DFT results

When the gas-phase reaction Zn(OtBu)2 + H2S → Zn(OtBu)(SH) + tBuOH is calculated with CCSD(T)//PBE0-D3(BJ) (remark: not checked against measurements), the ΔH(298 K) of reaction is -45.4 kJ mol⁻¹. When the reaction SiH3(NiPr2) → SiH3* + NiPr2* (SiH3(NiPr2) = (diisopropylamino)silane) on bare Ru(0001) slab (A = 1.01 nm², P = 10 Pa) is calculated with transition-state theory on r2SCAN+rVV10 (remark: this method missed its lab check on sticking probabilities; a lower, reacted state exists; other bonds change too; with estimated vibrations), the log10 of net reaction events per site per second at 150 °C, disregarding competing reactions is 4.3, the log10 of net reaction events per site per second at 250 °C, disregarding competing reactions is 4.3, the log10 of net reaction events per site per second at 350 °C, disregarding competing reactions is 4.3 and the log10 of net reaction events per site per second at 450 °C, disregarding competing reactions is 4.2. We ran scalar-relativistic MP2 on an isolated neutral Be–Ta atom pair (lowest electronic state found, relative to the separated-atom limit) (remark: not checked against measurements) and found that its E_int at R = 0.15 Å is 8659.3 eV, its E_int at R = 0.2 Å is 4771.6 eV, its E_int at R = 0.25 Å is 2889.2 eV, its E_int at R = 0.3 Å is 1881.3 eV, its E_int at R = 0.35 Å is 1281.2 eV and its E_int at R = 0.4 Å is 895.1 eV. We ran scalar-relativistic r2SCAN on an isolated neutral Mn–Hf atom pair (lowest of the calculated electronic states) and found that its HOMO energy at 0.3 Å is -5.58 eV, its HOMO energy at 0.35 Å is -5.70 eV, its HOMO energy at 0.4 Å is -5.19 eV, its HOMO energy at 0.45 Å is -3.51 eV, its HOMO energy at 0.5 Å is -3.68 eV and its HOMO energy at 0.6 Å is -2.97 eV. We ran r²SCAN on Hf-site Li (Li_Hf) in o-HfO2 [Pca2_1, orthorhombic] (remark: this charge state isn't settled) and found that its nearest-neighbour Li–O distance, charge state +1 is 1.93 Å and its Δr(Li) from the lattice site, q = +1 is 0.52 Å. We ran GGA-PBEsol on a missing Al atom (V_Al) in Al2 Cu1 [I4/mcm, tetragonal] (remark: the same calculation in r2SCAN missed its lab check on diffusion in compounds) and found that its migration barrier perpendicular to the c axis is 0.56 eV, its activation energy for diffusion in the basal plane (formation + migration), stoichiometric crystal at 300 °C is 1.90 eV, its migration energy E_m (∥ c) is 0.56 eV and its c-axis diffusion activation energy Q, E_f + E_m, stoichiometric composition at 300 °C is 1.90 eV. We ran LAK + Boltzmann transport with a constant mean free path on YTe2 [P4/nmm] (r2SCAN structure) (remark: the same calculation in r2SCAN missed its lab check; without dispersion, so weakly bound layers or chains may lie too far apart; may not be converged; so anisotropic that a polycrystal's value can lie far from the mean; numerically unsure, as it hardly conducts in one direction) and found that its normal Hall coefficient at 295 K (low field along a, negative for n-type conduction) is -15.8 ×10⁻¹⁰ m³/C, its ordinary part of the weak-field Hall coefficient at 295 K for H//c (R_H < 0 if electron-like) is -0.045 ×10⁻¹⁰ m³/C and its orientationally averaged weak-field ordinary Hall coefficient at 295 K is -10.6 ×10⁻¹⁰ m³/C. When the gas-phase dissociative electron attachment e⁻ + LaBr3 → LaBr2⁻ + Br is calculated with PBE0-D3(BJ)//ωB97X-D3(BJ) (remark: not checked against measurements), the thermochemical threshold E_th(0 K) is 3.42 eV. We ran transition-state theory on HSE06-D3(BJ)//r2SCAN+rVV10 on the reaction Cl* + H* → HCl(g) (recombinative desorption) at the two atoms of one dimer (Ge-Cl and Ge-H) on strained Ge0.875Sn0.125(001)-(2×1):H, lattice-matched in plane to Ge (−1.9%), with the reaction site excluded from the H coverage (2.56 nm² supercell) (remark: r2SCAN+rVV10 missed its lab check on barriers; one random arrangement of the alloy; the products lie above the transition state) and found that its decadic logarithm of the kinetic constant for passing over the barrier, k in s⁻¹, at 300 °C is -1.8, its decadic logarithm of the kinetic constant for passing over the barrier, k in s⁻¹, at 400 °C is 0.4 and its decadic logarithm of the kinetic constant for passing over the barrier, k in s⁻¹, at 500 °C is 2.1. We ran PBEsol on r2SCAN geometries on W solute in N1 Ti1 [Fm-3m, cubic] (element-rich limits at μ_i = μ_i(pure element) or where a vacancy formation energy reaches zero, other compounds neglected) (remark: the same calculation in r2SCAN missed its lab check) and found that its Q (V_Ti mechanism, equilibrium, Ti-rich, from the most stable site) is 6.94 eV and its equilibrium activation energy Q for diffusion via Ti vacancies in the N-rich limit, measured from its lowest-energy site is 4.40 eV. We ran non-spin-polarized r2SCAN+rVV10//rev-vdW-DF2 in VASP on the dissociation of adsorbed Ni(CH2CHCH2)(CH2CCH2) to adsorbed Ni(CH2CHCH2) and CH2CCH2 on NiSi2(111) (remark: the same calculation in rev-vdW-DF2 missed its lab check; these minima needn't be the lowest) and found that its forward E_b with the local minimum just ahead of the TS on the path as initial state is 0.025 eV and its barrier of the reverse reaction from the nearest minimum on the product side of the transition state is 1.101 eV. When an adlayer of NH on Si-terminated ZrSi2(021) (axes c < a < b) (0.92 nm² cell) is calculated with rev-vdW-DF2 (remark: not checked against measurements; the surface itself rearranges; may be far too high, as forms that rebuild the surface were set aside), the E_f per adsorbate at 15.3 nm⁻² (average, referenced to NH3(g) and H2(g)) is -0.37 eV and the E_f per adsorbate at 16.4 nm⁻² (average, referenced to NH3(g) and H2(g)) is -0.30 eV.